First-principles data

compound  space group  functional  result
Ba7Bi3N2  #65  r2SCAN+rVV10  sizes of spin moments (with spin-orbit coupling, N) 0.29 μB
NaCm2F8  #12  r²SCAN  sizes of spin moments (with spin-orbit coupling, Cm) 5.84 μB; net spin moment (with spin-orbit coupling) 12.65 μB per formula unit
SrPuH2Cl8  #12  r2SCAN+rVV10  sizes of spin moments (with spin-orbit coupling, Pu) 3.66 μB; net spin moment (with spin-orbit coupling) 3.85 μB per formula unit
YbFe4Al8  #139  r²SCAN  sizes of spin moments (with spin-orbit coupling, Yb) 0.16 μB; sizes of spin moments (with spin-orbit coupling, Fe) 2.04 μB; net spin moment (with spin-orbit coupling) 7.66 μB per formula unit